Relaxed structures from a DFT study of a C vacancy near the interface of SiO2 on 4H-SiC(11-20)

They can include metastable forms and reference structures, such as a clean host or a free molecule. Learned potentials proposed many of the starting structures, and made any amorphous part.

A periodic cell (C159H8O114Si212, charge -1, net moment 1 μB), relaxed in HSE06:
493
Lattice="10.6618 10.0772 0 -10.6618 10.0772 0 0.455 0.5969 26.1351" pbc="T T T"
C -2.546 12.192 0.548
C 8.116 12.195 0.537
C -4.232 9.521 0.629
C 6.428 9.521 0.608
Si -7.846 10.229 0.635
Si 2.812 10.228 0.633
C -7.823 12.153 0.597
C 2.836 12.153 0.595
Si 4.581 5.188 0.742
C -6.099 7.077 0.668
C 4.56 7.076 0.669
Si -4.305 7.623 0.681
Si 6.353 7.62 0.673
Si -2.53 10.287 0.741
Si 8.13 10.288 0.723
Si 4.583 15.266 0.738
C -0.599 17.297 0.749
Si 1.036 2.637 0.781
C 0.947 4.532 0.794
C -4.314 4.599 0.836
Si -0.727 5.354 0.808
C -0.6 7.222 0.757
C -9.568 9.512 0.757
C 1.091 9.514 0.768
Si 1.035 12.711 0.786
Si -4.32 12.802 0.791
Si 6.343 12.806 0.781
C 0.945 14.607 0.796
C -4.317 14.671 0.84
Si -0.73 15.428 0.808
Si 1.187 7.671 0.912
Si 1.187 17.746 0.904
Si -1.629 2.731 2.148
Si 0.141 0.17 2.229
C -3.377 7.11 2.235
C 7.283 7.105 2.226
C -6.972 9.616 2.205
C 3.688 9.618 2.194
C -1.629 9.658 2.25
C 9.032 9.658 2.228
Si -5.195 10.225 2.179
Si 5.462 10.225 2.153
Si -6.953 12.744 2.199
Si 3.708 12.744 2.195
Si -1.628 12.804 2.158
Si -1.604 17.848 2.242
C 0.131 2.055 2.268
C 3.695 4.55 2.256
C -1.622 4.622 2.283
Si -3.399 5.227 2.325
Si 1.923 5.162 2.306
Si -6.93 7.713 2.26
Si 3.732 7.714 2.265
Si -1.6 7.772 2.253
Si 0.145 10.247 2.25
C -5.189 12.112 2.272
C 0.132 12.131 2.276
C 5.472 12.114 2.259
C 3.696 14.63 2.251
C -1.625 14.695 2.285
Si 1.922 15.237 2.305
Si -3.402 15.3 2.328
C 1.997 7.032 2.389
C 1.996 17.108 2.384
C -4.281 9.618 3.741
C 6.38 9.615 3.696
C -7.86 12.135 3.746
C 2.806 12.138 3.742
C -2.515 12.163 3.734
C 8.143 12.167 3.719
Si 1.021 2.68 3.802
C -4.302 4.576 3.82
C 1.026 4.561 3.829
Si -0.739 5.216 3.82
Si 4.587 5.2 3.799
C -6.035 7.104 3.781
C -0.73 7.116 3.796
C 4.624 7.097 3.785
Si -4.266 7.735 3.778
Si 1.055 7.72 3.846
Si 6.39 7.731 3.768
C -9.622 9.608 3.765
C 1.053 9.609 3.784
Si -7.851 10.244 3.755
Si 2.823 10.244 3.759
Si -2.501 10.272 3.787
Si 8.142 10.273 3.753
Si -4.3 12.756 3.797
Si 1.027 12.755 3.809
Si 6.36 12.761 3.785
C -4.305 14.645 3.825
C 1.026 14.638 3.829
Si -0.742 15.289 3.821
Si 4.59 15.282 3.791
C -0.737 17.191 3.789
Si 1.044 17.796 3.832
Si 5.488 10.239 5.249
Si 0.138 0.167 5.305
C 0.132 2.056 5.324
Si -1.64 2.696 5.293
C -1.634 4.584 5.337
C 3.693 4.57 5.327
Si -3.408 5.215 5.342
C -3.39 7.111 5.317
C 7.257 7.101 5.311
Si -6.955 7.724 5.314
Si -1.614 7.738 5.334
Si 3.715 7.731 5.329
C -6.965 9.613 5.296
C -1.595 9.628 5.33
C 3.726 9.612 5.266
C 9.025 9.625 5.289
Si -5.187 10.244 5.294
C -5.193 12.135 5.322
C 0.146 12.133 5.338
C 5.472 12.138 5.305
Si -6.972 12.76 5.3
Si -1.63 12.765 5.305
Si 3.695 12.77 5.294
C -1.637 14.653 5.339
C 3.698 14.661 5.317
Si -3.415 15.284 5.347
Si 1.921 15.28 5.349
Si -1.637 17.812 5.319
Si 1.923 5.204 5.353
C 1.938 7.098 5.364
Si 0.216 10.245 5.361
C 1.929 17.177 5.354
C -6.07 7.105 6.845
Si -4.294 7.729 6.848
Si 6.346 7.733 6.841
C -9.644 9.615 6.848
C -4.298 9.616 6.835
C 6.37 9.614 6.779
Si -7.865 10.242 6.837
Si 8.122 10.25 6.823
C -7.868 12.133 6.833
C -2.531 12.141 6.842
C 8.125 12.145 6.826
C 2.808 12.178 6.824
Si 6.349 12.774 6.847
Si 1.017 2.682 6.863
C -4.304 4.586 6.862
C 1.026 4.565 6.875
Si -0.74 5.215 6.869
Si 4.576 5.215 6.869
C -0.724 7.114 6.864
C 4.577 7.104 6.866
Si 1.069 7.735 6.899
C 1.164 9.623 6.924
Si -2.515 10.248 6.852
Si 3.062 10.29 6.926
Si -4.309 12.763 6.861
Si 1.034 12.763 6.87
C -4.31 14.649 6.871
C 1.023 14.656 6.877
Si -0.749 15.287 6.867
Si 4.582 15.287 6.859
C -0.75 17.184 6.853
Si 1.026 17.805 6.871
Si 5.268 10.287 8.178
C 0.116 2.061 8.4
Si -1.659 2.688 8.376
C -1.643 4.577 8.39
C 3.685 4.56 8.394
Si -3.417 5.21 8.397
Si 1.911 5.193 8.414
C -3.407 7.105 8.382
C 1.898 7.067 8.425
C 7.238 7.102 8.375
Si -6.969 7.724 8.376
Si -1.628 7.729 8.393
Si 3.653 7.784 8.448
C -6.979 9.611 8.374
C -1.629 9.617 8.383
C 8.994 9.617 8.364
Si -5.201 10.242 8.375
Si 0.166 10.243 8.408
Si 10.772 10.247 8.383
C -5.206 12.134 8.391
C 0.131 12.139 8.407
C 5.455 12.177 8.371
Si -6.984 12.756 8.374
Si -1.643 12.763 8.387
Si 3.675 12.777 8.377
C -1.645 14.653 8.391
C 3.684 14.668 8.394
Si -3.422 15.284 8.396
Si 1.911 15.288 8.408
C 1.916 17.183 8.399
Si -1.654 17.806 8.38
C 6.209 9.623 9.82
Si 1 2.681 9.947
C -4.311 4.579 9.932
C 1.017 4.562 9.949
Si -0.754 5.203 9.923
Si 4.572 5.19 9.93
C -6.074 7.1 9.899
C -0.754 7.093 9.931
C 4.577 7.062 9.927
Si -4.299 7.726 9.913
Si 1.016 7.721 9.941
Si 6.319 7.734 9.889
C -9.665 9.618 9.921
C -4.317 9.615 9.914
Si 2.78 10.15 9.898
Si -7.884 10.238 9.909
Si -2.535 10.243 9.918
Si 8.038 10.246 9.862
C -7.886 12.127 9.898
C -2.547 12.137 9.921
C 2.778 12.116 9.896
C 8.097 12.139 9.907
Si -4.322 12.758 9.933
Si 6.325 12.763 9.918
C -4.31 14.642 9.929
C 1.02 14.65 9.941
Si -0.753 15.283 9.918
Si 4.577 15.284 9.926
C -0.751 17.18 9.911
Si 1.019 17.805 9.925
C 0.969 9.606 9.968
Si 1.017 12.754 9.952
Si -1.682 2.682 11.447
C -3.394 7.102 11.444
C 7.255 7.11 11.421
Si -6.969 7.711 11.422
Si 3.69 7.705 11.436
C -6.998 9.6 11.447
C 8.952 9.622 11.409
Si -5.231 10.248 11.446
Si 5.394 10.245 11.414
Si 10.743 10.254 11.447
Si -7.009 12.749 11.429
Si 3.646 12.743 11.419
C -1.643 14.656 11.448
Si -1.64 17.813 11.437
C 0.089 2.072 11.502
C 3.68 4.548 11.464
C -1.644 4.57 11.451
Si -3.418 5.205 11.46
Si 1.917 5.202 11.478
C 1.914 7.094 11.469
Si -1.625 7.732 11.461
C -1.677 9.618 11.464
C 3.651 9.589 11.492
Si 0.1 10.254 11.486
C -5.23 12.139 11.473
C 5.424 12.139 11.462
C 0.096 12.154 11.511
Si -1.67 12.767 11.458
C 3.684 14.635 11.456
Si -3.422 15.288 11.452
Si 1.919 15.282 11.47
C 1.918 17.178 11.452
C -6.027 7.033 12.893
C 4.633 7.026 12.908
Si -4.294 7.738 12.947
Si 6.361 7.739 12.934
C -7.949 12.104 12.905
C 2.715 12.108 12.907
C 1.063 4.614 13.048
Si -0.728 5.225 12.962
Si 4.581 5.153 13
C -0.723 7.107 13.004
Si 1.059 7.74 13.013
C -4.377 9.627 12.983
C 0.976 9.616 13.021
C 6.277 9.628 12.953
Si -7.922 10.228 12.972
Si -2.598 10.224 12.986
Si 2.741 10.228 12.996
Si 8.051 10.223 12.954
C -2.594 12.123 12.991
C 8.062 12.12 12.979
Si -4.347 12.762 13.027
Si 6.307 12.758 13.015
C -4.299 14.645 13.009
C 6.362 14.644 13.011
C 1.065 14.699 13.042
Si 4.582 15.232 12.995
Si -0.728 15.309 12.955
C -0.727 17.192 12.981
Si 1.054 17.819 12.994
C 0.969 19.693 12.984
Si 0.995 2.717 13.051
Si 1.001 12.798 13.055
Si -1.708 2.725 14.426
Si -6.821 7.683 14.385
Si 3.843 7.684 14.398
C 8.962 9.557 14.434
Si -7.113 12.668 14.424
Si 3.552 12.671 14.42
Si -1.7 12.81 14.433
C -1.646 4.606 14.469
Si -3.396 5.299 14.486
C -3.419 7.16 14.496
C 2.061 7.205 14.537
C 7.244 7.162 14.485
Si -1.658 7.699 14.52
C -6.973 9.524 14.473
C 3.689 9.525 14.496
C -1.695 9.556 14.47
Si 0.016 10.216 14.512
Si 5.421 10.222 14.548
Si 10.67 10.214 14.485
C 5.338 12.119 14.545
C -1.642 14.691 14.465
Si -3.394 15.38 14.482
C 2.057 17.286 14.518
Si -1.66 17.78 14.501
C 0.038 2.034 14.578
C 3.706 4.492 14.584
Si 1.975 5.324 14.592
Si -5.242 10.222 14.562
C -5.324 12.119 14.553
C 0.044 12.117 14.588
C 3.708 14.575 14.579
Si 1.976 15.405 14.583
H 8.464 9.936 15.333
H -2.191 9.929 15.373
H -7.8 12.154 15.624
H 2.869 12.164 15.626
O -5.924 7.273 15.725
O 4.748 7.273 15.735
O 0.941 5.058 15.819
O -0.985 6.918 15.846
O -7.631 9.483 15.78
O -4.489 9.471 15.819
O 3.049 9.47 15.813
O 6.19 9.474 15.8
O 5.468 12.769 15.84
O -4.248 15.086 15.844
O 0.945 15.145 15.813
O -0.978 17.007 15.828
O 0.533 19.538 15.836
O -4.25 5.013 15.85
Si -0.665 5.312 15.899
O 0.546 9.466 15.864
O -5.2 12.767 15.85
Si -0.661 15.401 15.892
Si 1.761 18.489 15.94
O 0.317 2.431 15.965
Si -4.389 7.827 15.96
Si 6.282 7.832 15.953
Si 1.769 8.41 15.96
O -2.217 12.428 15.961
O 8.44 12.413 15.953
O 0.323 12.522 15.973
Si -5.687 14.353 15.975
Si 4.974 14.352 15.971
Si -0.989 2.808 16.921
Si -0.983 12.903 16.927
O -1.076 4.424 17.203
O -1.071 14.52 17.201
O 1.65 17.708 17.34
O 4.355 4.589 17.421
O -3.747 7.511 17.424
O 6.928 7.518 17.416
O 1.646 7.62 17.355
O 4.351 14.663 17.416
O -0.978 2.082 18.33
O -0.97 12.177 18.334
Si -3.517 8.134 18.912
Si 7.148 8.134 18.908
Si 1.715 17.884 18.938
Si 1.71 7.805 18.951
O -2.073 8.879 18.983
O 8.59 8.885 18.983
Si -6.12 14.355 18.983
Si 4.542 14.353 18.979
O -7.371 8.047 19.222
O 3.285 8.046 19.236
O -4.823 9.065 19.155
O 5.837 9.057 19.153
O -6.639 12.881 19.298
O 4.009 12.885 19.296
O 0.611 19.003 19.341
O 0.607 8.926 19.352
O -4.563 14.427 19.377
O 6.101 14.416 19.367
O -6.972 10.436 19.637
O 3.696 10.437 19.634
O 1.378 6.489 19.842
O 1.385 16.566 19.827
Si -1.345 2.132 19.896
O 3.706 5.311 19.871
Si -6.272 9.03 19.862
Si 4.39 9.029 19.865
Si -1.345 12.215 19.899
O 3.717 15.394 19.869
Si -0.845 9.224 20.003
Si -0.839 19.301 19.998
O -3.482 7.091 20.138
O 7.187 7.088 20.131
O -2.893 12.568 20.128
O 7.769 12.562 20.133
O 1.727 2.022 20.27
Si -7.35 11.832 20.264
Si 3.307 11.83 20.262
O 1.72 12.091 20.272
O -0.993 10.758 20.444
O 9.678 10.756 20.447
Si -3.787 13.795 20.649
Si 6.874 13.792 20.645
O -0.489 3.213 20.73
O -0.491 13.291 20.74
Si 2.449 5.718 20.79
Si 2.453 15.796 20.781
Si 0.99 3.001 21.321
O -2.927 4.887 21.324
Si 0.991 13.076 21.322
O -2.925 14.965 21.329
O 1.727 4.429 21.418
O -0.935 8.441 21.403
O -6.08 8.658 21.42
O 4.583 8.662 21.424
O 1.732 14.504 21.405
O -0.924 18.511 21.395
Si -3.489 6.371 21.584
Si -3.488 16.451 21.58
O -6.917 11.867 21.816
O 3.74 11.868 21.812
O -4.83 13.321 21.763
O 5.825 13.328 21.757
O 3.022 6.62 22.01
O 3.02 16.697 22.006
O -5.004 6.379 22.164
O 5.659 6.382 22.158
Si -6.258 7.377 22.389
Si 4.405 7.379 22.39
O -2.55 7.026 22.721
Si -5.64 12.296 22.686
Si 5.019 12.298 22.68
O -2.55 17.108 22.716
O 1.018 2.324 22.799
Si -1.667 8.371 22.833
O 1.02 12.404 22.801
Si -1.662 18.449 22.823
O -4.74 11.018 23.021
O 5.926 11.022 23.003
O 8.011 9.599 23.141
O -2.662 9.591 23.16
O -6.266 7.889 23.915
O 4.396 7.885 23.918
Si 7.215 10.754 23.941
O -0.526 8.288 23.983
Si -3.451 10.751 23.959
O -2.561 12.107 23.966
O 8.1 12.113 23.956
O -6.113 12.995 24.048
O 4.546 12.993 24.045
O -0.523 18.362 23.975
O -0.604 3.78 24.077
O -0.607 13.854 24.081
Si 0.874 3.143 24.184
Si 0.872 13.221 24.187
O 2.241 4.024 24.364
O 2.238 14.103 24.364
O -3.049 4.565 24.463
O -3.053 14.635 24.468
Si -1.998 3.31 24.778
Si -1.999 13.383 24.786
Si 3.654 3.667 25.145
Si 3.652 13.744 25.143
Si -6.692 8.346 25.394
Si 3.966 8.346 25.395
Si -0.35 8.978 25.43
O -4.164 10.479 25.414
O 6.499 10.47 25.391
Si -0.347 19.054 25.42
Si -2.878 5.792 25.536
O -3.199 7.412 25.488
O 7.456 7.404 25.482
O -6.777 9.982 25.497
O 3.877 9.982 25.492
O 9.163 10.112 25.537
Si -2.882 15.864 25.538
O 0.781 2.453 25.647
O 4.332 5.092 25.557
O 0.971 9.955 25.562
O -1.505 10.109 25.553
O 4.333 15.168 25.553
O 0.979 20.028 25.55
O -1.27 5.647 25.708
O 2.479 7.743 25.725
O 0.778 12.531 25.65
H 6.031 12.973 25.744
O -1.275 15.72 25.71
O 2.484 17.818 25.721
H -4.634 12.966 25.757
H 1.928 5.53 26.061
H 1.924 15.603 26.061

A periodic cell (C159H8O114Si212, charge -2), relaxed in HSE06:
493
Lattice="10.6618 10.0772 0 -10.6618 10.0772 0 0.455 0.5969 26.1351" pbc="T T T"
C 8.113 12.175 0.544
C -4.23 9.503 0.629
C 6.423 9.504 0.619
Si -7.847 10.208 0.635
C -7.824 12.134 0.594
C 2.837 12.132 0.62
C -2.543 12.175 0.553
Si 4.581 5.173 0.743
C -6.099 7.054 0.674
C 4.559 7.059 0.668
Si -4.306 7.603 0.686
Si 6.351 7.604 0.678
Si 2.813 10.208 0.675
Si -2.525 10.27 0.747
Si 8.126 10.267 0.731
C -0.599 17.277 0.749
Si 1.035 2.619 0.784
C 0.945 4.514 0.795
C -4.315 4.577 0.847
Si -0.73 5.336 0.813
C -0.602 7.204 0.76
C -9.569 9.492 0.756
C 1.091 9.495 0.789
Si 1.037 12.688 0.806
Si -4.317 12.786 0.794
Si 6.338 12.784 0.799
C 0.946 14.585 0.806
C -4.316 14.655 0.842
Si 4.582 15.241 0.757
Si -0.727 15.407 0.816
Si 1.185 7.653 0.922
Si 1.187 17.725 0.906
Si 0.141 0.15 2.23
Si -1.632 2.711 2.156
C -3.379 7.091 2.238
C 7.286 7.087 2.225
C -6.972 9.595 2.202
C 3.685 9.599 2.239
C 9.032 9.639 2.231
Si -5.197 10.207 2.178
Si 5.458 10.203 2.181
Si -6.952 12.725 2.197
Si 3.706 12.714 2.233
Si -1.623 12.785 2.17
Si -1.603 17.829 2.245
C 0.13 2.035 2.267
C 3.694 4.529 2.25
C -1.624 4.603 2.287
Si 1.923 5.145 2.308
Si -3.402 5.206 2.336
Si -6.931 7.69 2.267
Si 3.732 7.697 2.273
Si -1.601 7.755 2.259
C -1.628 9.64 2.255
Si 0.152 10.226 2.277
C -5.188 12.093 2.271
C 0.136 12.11 2.294
C 5.472 12.093 2.277
C 3.694 14.604 2.268
C -1.622 14.676 2.29
Si 1.923 15.213 2.318
Si -3.399 15.283 2.331
C 1.996 7.012 2.394
C 1.997 17.086 2.384
C -4.289 9.601 3.737
C 6.381 9.596 3.716
C -7.861 12.113 3.739
C -2.513 12.146 3.741
C 8.143 12.148 3.724
Si 1.022 2.664 3.801
C 1.025 4.543 3.827
C -4.303 4.555 3.829
Si -0.739 5.201 3.823
Si 4.588 5.181 3.793
C -6.039 7.079 3.787
C -0.733 7.1 3.798
C 4.628 7.07 3.772
Si -4.273 7.717 3.78
Si 6.389 7.714 3.77
C -9.616 9.588 3.762
C 1.053 9.587 3.81
Si -7.849 10.224 3.752
Si -2.508 10.254 3.79
Si 8.141 10.253 3.762
C 2.811 12.107 3.783
Si -4.296 12.739 3.798
Si 1.035 12.726 3.836
Si 6.357 12.737 3.806
C -4.301 14.626 3.824
C 1.03 14.614 3.841
Si 4.584 15.249 3.813
Si -0.735 15.267 3.827
C -0.73 17.17 3.786
Si 1.049 17.775 3.835
Si 1.055 7.704 3.858
Si 2.835 10.209 3.855
C 0.135 2.04 5.321
Si -1.637 2.681 5.294
C 3.69 4.541 5.312
C -1.638 4.567 5.335
Si -3.41 5.204 5.345
C -3.399 7.099 5.316
C 7.273 7.083 5.302
Si -6.956 7.708 5.317
Si -1.626 7.727 5.333
Si 3.723 7.718 5.321
C -6.967 9.598 5.293
C -1.617 9.614 5.325
C 9.046 9.609 5.284
Si -10.514 10.229 5.301
Si -5.191 10.229 5.291
Si 5.475 10.211 5.293
C -5.193 12.118 5.319
C 5.482 12.115 5.329
Si -6.973 12.741 5.292
Si -1.617 12.745 5.316
C -1.63 14.635 5.342
C 3.698 14.621 5.342
Si -3.406 15.266 5.345
Si -1.626 17.796 5.316
Si 1.922 5.191 5.352
C 1.935 7.079 5.369
C 3.737 9.573 5.369
Si 0.207 10.215 5.391
C 0.153 12.11 5.36
Si 3.689 12.699 5.367
Si 1.927 15.251 5.364
C 1.931 17.156 5.357
Si 4.59 5.176 6.841
C 4.618 7.027 6.8
C -6.073 7.097 6.848
Si -4.3 7.721 6.848
Si 6.361 7.721 6.826
C -9.637 9.605 6.847
C -4.31 9.608 6.834
C 6.425 9.602 6.784
Si -7.863 10.233 6.835
Si 8.15 10.24 6.818
C -7.867 12.122 6.828
C -2.53 12.127 6.845
C 8.139 12.138 6.83
Si 1.018 2.671 6.858
C 1.017 4.548 6.867
C -4.299 4.586 6.865
Si -0.75 5.202 6.866
C -0.755 7.089 6.859
Si 1.029 7.727 6.893
C 1.068 9.583 6.933
Si -2.527 10.236 6.851
C 2.833 12.089 6.907
Si -4.303 12.747 6.857
Si 1.072 12.71 6.902
Si 6.362 12.773 6.857
C -4.298 14.624 6.865
C 1.033 14.628 6.89
Si -0.737 15.268 6.87
Si 4.582 15.277 6.868
C -0.741 17.17 6.852
Si 1.031 17.793 6.871
Si 3.096 10.017 7.363
Si 3.613 7.768 8.231
Si 5.391 10.309 8.223
C 0.123 2.058 8.4
Si -1.652 2.687 8.377
C -1.645 4.574 8.393
C 3.678 4.556 8.373
Si -3.418 5.212 8.399
Si 1.897 5.184 8.402
C 1.868 7.038 8.406
C -3.418 7.105 8.386
C 7.248 7.1 8.363
Si -6.969 7.722 8.377
Si -1.643 7.729 8.388
C -6.981 9.61 8.376
C -1.67 9.615 8.393
C 9.017 9.617 8.366
Si -5.206 10.242 8.375
Si 0.124 10.228 8.402
C -5.209 12.133 8.389
C 0.12 12.132 8.425
C 5.492 12.209 8.39
Si -6.986 12.756 8.367
Si -1.643 12.76 8.389
Si 3.687 12.777 8.391
C -1.645 14.652 8.393
C 3.695 14.676 8.409
Si -3.419 15.285 8.386
Si 1.917 15.283 8.411
C 1.917 17.182 8.403
Si -1.646 17.807 8.374
Si 0.123 20.322 8.382
C 4.546 7.143 9.823
C 6.284 9.642 9.838
Si 2.688 10.311 9.78
Si 1.001 2.685 9.945
C -4.304 4.599 9.943
C 1.013 4.561 9.946
Si -0.755 5.212 9.919
Si 4.559 5.236 9.886
C -6.076 7.112 9.908
C -0.76 7.103 9.926
Si -4.304 7.735 9.915
Si 1.012 7.738 9.92
Si 6.32 7.758 9.858
C -9.658 9.624 9.925
C -4.332 9.624 9.921
Si -7.882 10.244 9.909
Si -2.556 10.253 9.919
Si 8.077 10.256 9.872
C -7.885 12.133 9.895
C 8.114 12.149 9.916
C -2.559 12.15 9.924
C 2.758 12.211 9.933
Si -4.332 12.776 9.927
Si 6.345 12.787 9.923
C -4.324 14.666 9.918
C 1.009 14.676 9.948
Si -0.758 15.298 9.915
Si 4.581 15.297 9.933
C -0.751 17.19 9.91
Si 1.021 17.811 9.925
C 0.929 9.623 9.974
Si 0.998 12.787 9.959
Si -1.674 2.698 11.448
C 3.68 4.579 11.435
C -3.396 7.119 11.448
C 1.909 7.113 11.447
C 7.249 7.126 11.401
Si -6.97 7.725 11.426
Si 3.675 7.75 11.356
C 3.636 9.634 11.358
C 8.974 9.633 11.419
Si -5.238 10.264 11.448
Si 5.397 10.271 11.377
Si -7.009 12.774 11.415
Si 3.645 12.785 11.432
C -1.652 14.672 11.446
Si -3.429 15.307 11.439
Si -1.641 17.827 11.429
C 0.093 2.082 11.505
C -1.642 4.586 11.453
Si -3.415 5.224 11.464
Si 1.913 5.222 11.461
Si -1.629 7.75 11.455
C -7 9.614 11.452
C -1.696 9.634 11.469
Si 0.078 10.268 11.48
Si 10.754 10.264 11.453
C -5.235 12.157 11.471
C 0.083 12.172 11.518
C 5.424 12.166 11.459
Si -1.68 12.783 11.457
C 3.687 14.668 11.471
Si 1.917 15.301 11.473
C 1.917 17.195 11.458
C 4.624 7.06 12.845
C -6.026 7.056 12.903
Si -4.295 7.758 12.949
Si 6.355 7.763 12.905
C 6.271 9.651 12.929
Si 2.743 10.25 12.916
Si 8.051 10.241 12.945
C -7.946 12.128 12.898
C 2.712 12.13 12.909
Si 0.997 2.736 13.046
C -4.3 4.586 13.018
C 1.064 4.633 13.039
Si -0.727 5.244 12.957
Si 4.577 5.185 12.969
C -0.723 7.126 12.998
Si 1.058 7.762 12.989
C -4.385 9.648 12.989
C 0.977 9.637 13.006
Si -7.92 10.248 12.974
Si -2.607 10.243 12.987
C -2.603 12.142 12.993
C 8.063 12.138 12.98
Si -4.354 12.784 13.021
Si 6.306 12.776 13.009
C -4.306 14.668 12.998
C 1.061 14.716 13.045
Si -0.733 15.324 12.951
Si 4.583 15.256 13.003
C -0.731 17.207 12.98
Si 1.052 17.835 12.995
C 0.974 19.71 12.993
Si 0.995 12.815 13.053
Si 3.839 7.704 14.343
Si -1.706 2.744 14.424
Si -6.822 7.706 14.39
C 3.694 9.542 14.421
C 8.956 9.576 14.432
Si -7.113 12.697 14.412
Si 3.547 12.685 14.422
Si -1.706 12.827 14.432
C -1.643 4.625 14.468
Si -3.395 5.318 14.488
C -3.417 7.18 14.498
C 2.06 7.225 14.51
C 7.233 7.186 14.465
Si -1.655 7.719 14.515
C -6.975 9.547 14.48
C -1.693 9.576 14.465
Si 0.02 10.234 14.503
Si 5.418 10.24 14.517
Si 10.666 10.231 14.485
C 5.335 12.136 14.537
C -1.65 14.709 14.462
Si -3.402 15.404 14.468
C 2.056 17.304 14.522
Si -1.669 17.799 14.492
C 0.04 2.052 14.577
C 3.708 4.523 14.565
Si 1.975 5.348 14.575
Si -5.245 10.244 14.566
C -5.328 12.142 14.551
C 0.04 12.136 14.588
C 3.705 14.592 14.586
Si 1.972 15.422 14.585
H 8.458 9.954 15.332
H -2.179 9.947 15.373
H -7.803 12.195 15.617
H 2.875 12.187 15.637
O -5.924 7.297 15.732
O 4.733 7.297 15.692
O 3.025 9.524 15.726
O 0.948 5.082 15.809
O -0.98 6.937 15.843
O -7.64 9.508 15.784
O -4.487 9.493 15.824
O 6.171 9.495 15.782
O -5.202 12.797 15.845
O 5.478 12.783 15.833
O -4.253 15.119 15.836
O 0.935 15.17 15.814
O -0.996 17.026 15.826
O 0.523 19.553 15.841
O -4.25 5.033 15.854
Si -0.658 5.332 15.892
Si 6.266 7.854 15.928
Si 1.774 8.437 15.923
O 0.535 9.477 15.86
Si -0.672 15.421 15.887
Si 1.755 18.508 15.94
O 0.322 2.45 15.964
Si -4.386 7.848 15.959
O -2.221 12.446 15.964
O 8.444 12.435 15.954
O 0.32 12.541 15.975
Si -5.691 14.383 15.96
Si 4.977 14.363 15.97
Si -0.984 2.83 16.918
Si -0.986 12.923 16.926
O -1.064 4.446 17.201
O -1.078 14.54 17.2
O 1.685 7.653 17.327
O 1.652 17.726 17.342
O 4.352 4.61 17.411
O -3.741 7.527 17.422
O 6.897 7.544 17.402
O 4.358 14.662 17.422
O -0.977 2.102 18.327
O -0.969 12.2 18.336
Si 1.728 7.805 18.926
Si -3.508 8.137 18.912
Si 7.133 8.145 18.898
Si 1.714 17.891 18.94
O -2.066 8.886 18.986
O 8.585 8.877 18.979
Si 4.544 14.348 18.982
Si -6.119 14.354 18.968
O -7.372 8.048 19.234
O 3.302 8.038 19.23
O -4.818 9.061 19.167
O 5.836 9.085 19.161
O 0.618 8.913 19.342
O -6.669 12.889 19.28
O 4.042 12.866 19.296
O 0.607 19.008 19.344
O -4.559 14.393 19.355
O 6.098 14.433 19.387
O -6.96 10.44 19.622
O 3.663 10.429 19.644
O 1.396 6.477 19.802
O 1.381 16.571 19.827
Si -1.348 2.14 19.892
O 3.734 5.316 19.875
Si -6.27 9.033 19.867
Si 4.388 9.035 19.869
Si -1.337 12.217 19.901
O 3.694 15.371 19.87
Si -0.829 9.222 19.999
Si -0.847 19.301 19.995
O -3.463 7.086 20.13
O 7.16 7.088 20.114
O -2.887 12.553 20.14
O 7.767 12.569 20.13
O 1.721 2.006 20.272
Si -7.353 11.831 20.254
Si 3.311 11.835 20.267
O 1.73 12.128 20.272
O -0.964 10.76 20.432
O 9.665 10.758 20.435
Si -3.789 13.784 20.641
O -0.489 3.213 20.731
Si 6.872 13.795 20.657
Si 2.459 5.718 20.771
O -0.494 13.293 20.753
Si 2.444 15.8 20.786
Si 0.992 2.998 21.317
O -2.922 4.886 21.333
Si 0.989 13.088 21.336
O -2.937 14.968 21.31
O 1.737 4.425 21.392
O -0.92 8.446 21.403
O -6.083 8.67 21.428
O 4.581 8.666 21.427
O 1.711 14.525 21.431
O -0.929 18.517 21.395
Si -3.48 6.374 21.581
Si -3.502 16.452 21.566
O -6.911 11.861 21.802
O 3.746 11.869 21.816
O -4.834 13.319 21.757
O 5.83 13.325 21.773
O 3.012 6.626 21.996
O 3.025 16.704 22
O -4.999 6.388 22.149
O 5.649 6.384 22.156
Si -6.254 7.381 22.389
Si 4.395 7.381 22.392
O -2.54 7.029 22.715
Si -5.638 12.289 22.682
Si 5.022 12.291 22.693
O -2.557 17.104 22.697
O 1.021 2.326 22.795
Si -1.656 8.372 22.833
O 1.027 12.399 22.807
Si -1.668 18.442 22.823
O -4.733 11.016 23.019
O 5.926 11.012 23.009
O 8.004 9.589 23.144
O -2.655 9.59 23.154
O -6.26 7.875 23.919
O 4.38 7.887 23.918
O -0.517 8.286 23.984
Si -3.446 10.744 23.962
Si 7.211 10.742 23.952
O -2.555 12.099 23.969
O 8.099 12.099 23.961
O -6.119 12.984 24.041
O -0.53 18.348 23.974
O -0.609 3.764 24.081
O 4.547 12.975 24.06
O -0.6 13.839 24.089
Si 0.872 3.134 24.186
Si 0.879 13.205 24.202
O 2.239 4.015 24.363
O 2.247 14.082 24.379
O -3.053 4.549 24.469
O -3.046 14.622 24.468
Si -2.002 3.295 24.79
Si -1.993 13.372 24.796
Si 3.652 3.654 25.146
Si 3.656 13.719 25.169
Si -6.69 8.324 25.402
Si 3.962 8.335 25.407
Si -0.346 8.966 25.439
O -4.16 10.462 25.412
O 6.496 10.457 25.399
Si -0.352 19.035 25.424
Si -2.882 5.772 25.548
O -3.204 7.39 25.49
O 7.457 7.388 25.482
O -6.775 9.961 25.498
O 3.879 9.97 25.524
O 9.156 10.091 25.541
Si -2.881 15.849 25.545
O 0.975 20.009 25.549
O 0.783 2.437 25.645
O 4.334 5.076 25.553
O 0.973 9.946 25.58
O -1.504 10.094 25.554
O 4.334 15.146 25.569
O -1.274 5.628 25.712
O 2.474 7.731 25.729
O 0.781 12.514 25.663
O -1.273 15.701 25.716
O 2.484 17.799 25.72
H -4.628 12.952 25.756
H 6.027 12.953 25.761
H 1.924 5.514 26.062
H 1.929 15.579 26.073
